Calculated properties

rev-vdW-DF2 predicts that the band of the C-H stretch of CH bonded to two C and Hf (5 modes per cell) at the reacting site after the step O-H* + HfCp(NMe2)3 → O-Hf(C5H5)(NMe2)2* + HNMe2 on alpha-cristobalite SiO₂ (101) surface carrying 4.9 × 10¹⁴ single silanols/cm² (cell area 1.6 nm²) (remark: the product may have lower forms) has a mean internuclear distance r of the bonds taking part in the stretch of 1.089 Å.